{"formula": "RbCr₂F₆", "sg": "C2/m", "xc": "r2SCAN+U", "density [g/cm^3]": 3.60}